Simulation summary

## AsCuMg (No. 129), type: half-Heusler
derived from the RPA on a second structure type (on r2SCAN's orbitals) results
absolute RPA energy difference from the half-Heusler form: 44 meV per atom